Q: What does DFT (r2SCAN) give for a free-standing 1.14 nm thick (111) film of TaN (space group Fm-3m) (9 atomic layers, both faces Ta-terminated) (remark: this method missed its lab check on elements' work functions)?
A: The Φ is 4.94 eV.

Task: estimate the DD-PBE0 on HSE06 geometries result for Si-site Ni (Ni_Si) in sinoite (disilicon dinitride oxide) (charge 0, spin 2, about C1 symmetry, nucleus: Ni with 1 O at 1.77 Å and 3 N at 1.84 to 1.90 Å, part of the defect and with the most spin).
Answer: Voronoi spin population of the atom 2.090 electrons

Task: estimate the HSE06-D3(BJ)//r2SCAN+rVV10 result for the etch step (*O)SiCl3 + HCl(g) + H2O(g) → *OH + H2O(g) + SiCl4(g) (HCl breaking the last Si-O back bond, with H2O as the proton's relay; once the site has reacted with 2 HCl) on α-cristobalite SiO2(101) at a single-silanol coverage of 4.9 groups/nm² (periodic slab with a lateral area of 1.63 nm²) (remark: r2SCAN+rVV10 missed its lab check on barriers; a higher saddle may lie on the way; the saddle covers only a later part of the step; the saddle covers only part of the step).
Answer: TS energy relative to isolated reactants 0.80 eV and ΔE‡_rev (adsorbed products → TS) 1.33 eV

Task: estimate the transition-state theory with Eckart tunneling on PW6B95-D3(BJ)//ωB97X-D3(BJ) result for WH2(CH3)4 + H2 → WH3(CH3)3 + CH4 (gas-phase protonolysis) (remark: the same calculation in ωB97M-V missed its lab check on rates).
Answer: log₁₀ of the rate coefficient in cm³ molecule⁻¹ s⁻¹ at 100 °C in the high-pressure limit -20.5, log₁₀ of the rate coefficient in cm³ molecule⁻¹ s⁻¹ at 200 °C in the high-pressure limit -18.9, log₁₀ of the rate coefficient in cm³ molecule⁻¹ s⁻¹ at 300 °C in the high-pressure limit -17.8 and log₁₀ of the rate coefficient in cm³ molecule⁻¹ s⁻¹ at 400 °C in the high-pressure limit -17.0

Q: What does r2SCAN+rVV10 give for the etch step (*Ge)GeCl3 + HCl(g) → *GeH + GeCl4(g) (HCl breaking the last Ge-Ge back bond; once the site has reacted with 2 Cl2) on Si0.5Ge0.5(100)-(2×1), with one Cl on each dimer atom (at the Ge that starts bonded to Cl at 2.17, Cl at 2.17, Cl at 2.18 and Ge at 2.57 Å, whose 2.57 Å bond breaks, 1.22 nm² cell) (remark: includes the strain of a crowded layer; may include the relief of strain in an etched pit; one random arrangement of the alloy)?
A: The ZPE correction to the reaction energy (separated reactants → separated products) is 0.04 eV.

Q: What does RPBE at r2SCAN's lattice give for a Mg–Cl defect pair (Mg_Si–Cl_C) in 4H-silicon carbide (4H structure, charge state 0, defect point group C1)?
A: The interatomic distance d_Mg–C from the defect Mg, averaged over 3 adjacent C atoms is 2.021 Å.

Q: What does DFT (r2SCAN) give for Rh on Hf's site in HfZrO4 (space group P-1) (an ordered alloy) (remark: this charge state isn't settled)?
A: The Bader charge of the Rh atom in charge state +4 is 1.97 e.

Task: estimate the DFT (r2SCAN) result for a Zn atom (bonded to 5 O; 3.62 Å from the defect) at an O vacancy with one H 3.5 Å away (charge -1; as H on metal; the missing O was bonded to 1 In and 2 Ga; the metals nearest to the vacant site are In at 1.5 Å, Ga at 1.7 Å, In at 2.6 Å, Ga at 2.9 Å and Ga at 3.2 Å) in amorphous In-Ga-Zn-O (In:Ga:Zn = 1:2:1) (remark: not checked against measurements; a learned potential made the glass; metals trap two of the electrons, and in HSE06 such forms are almost never as stable as charge +1; without the cell's charged background, about 0.2 eV higher per unit of positive charge; with the core hole its sign may differ).
Answer: Zn 1s binding energy shift without final-state effects, relative to the Zn average in the defect-free film -0.22 eV and Zn 1s BE shift (initial state only, same atom, defective minus pristine) -0.07 eV

Task: estimate the DD-RSH-CAM result for In-site La (La_In) in Al3InAs4 (space group P-43m) (ordered alloy) (remark: less sure for a partly filled d or f shell; a charge may not be stable).
Answer: ε(1+/0) − E_v 0.09 eV and E_c − ε(1+/0) 2.17 eV

Q: What does DFT (r2SCAN) give for a Ti–N defect pair (Ti_In–N_O) in c-indium oxide (charge state 0, at the In site coordinated by 6 O at 2.13–2.23 Å) (remark: such values missed their lab check, which had only other elements)?
A: The In 3d binding energy shift relative to defect-free bulk in the initial-state approximation (single atom 2.6 Å from the defect centre) is -0.09 eV, the initial-state In 3d core-level shift (CLS) in binding energy vs. pristine bulk, mean over 2 atoms 2.9 Å from the defect centre is -0.10 eV, the In 3d binding energy shift relative to defect-free bulk in the initial-state approximation (single atom 3.6 Å from the defect centre) is 0.05 eV and the In 3d binding energy shift relative to defect-free bulk in the initial-state approximation (single atom 3.9 Å from the defect centre) is 0.10 eV.

Task: estimate the DFT (r2SCAN) result for an O atom (neighbours Zn at 1.95 Å (which has 4 O), Zn at 2.04 Å (4 O), In at 2.13 Å (5 O), In at 2.39 Å (3 O); 3.52 Å from the defect) at an O vacancy holding one H (charge -1; as H on metal; the missing O was bonded to 2 In and 2 Zn; nearest metals Zn at 1.9 Å, In at 2.1 Å, Zn at 2.4 Å, In at 2.5 Å and Zn at 2.9 Å) in amorphous indium zinc oxide with an atomic In:Zn ratio of 1:2 (remark: not checked against measurements; a learned potential made the glass; it may ionize in a larger cell; metals trap two of the electrons, and in HSE06 such forms are almost never as stable as charge +1; includes a lasting rearrangement of the glass; without the cell's charged background, about 0.2 eV higher per unit of positive charge; with the core hole its sign may differ).
Answer: O 1s binding energy shift without final-state effects, relative to the O average in the defect-free film -0.04 eV and O 1s BE shift (initial state only, same atom, defective minus pristine) -0.47 eV

Task: estimate the DD-PBE0 on HSE06 geometries result for C on As's site next to Ga on As's site in zinc-blende GaAs (space group F-43m) (charge 0, spin 1/2, about Cs symmetry, nucleus: Ga with 3 Ga at 2.38 to 2.52 Å, part of the defect and with the most spin) (remark: probably depends on the cell's size).
Answer: Voronoi spin population of the atom 0.213 electrons